First-principles data

formula & space group & case & method & result \\
\hline
Bi3SbS2Te4 & R3m & - & r²SCAN+D3(BJ) & lattice constant a 4.230 Å; lattice constant c 60.25 Å; density 7.059 g/cm³; mean distance to the nearest neighbour 2.970 Å \\
Pb3CdSe4 & I4/mmm & I4mm order & r²SCAN & density 7.799 g/cm³; mean distance to the nearest neighbour 2.954 Å; lattice constant a 6.092 Å; lattice constant c 24.09 Å \\
PbHfSe3 & Amm2 & - & HSE06 & onset of strong absorption (10 per μm) 2.170 eV; reflectance at 589 nm 37.00 %; refractive index at 589 nm 4.080; extinction coefficient at 589 nm 0.313; refractive index at 193 nm 1.411; extinction coefficient at 193 nm 1.899 \\
ordered Hf0.5Zr0.25Ti0.25N & C2/m & -1.5% equibiaxial strain in (100) & SCAN & density of states within about 0.2 eV of the Fermi level 0.348 states/eV per atom \\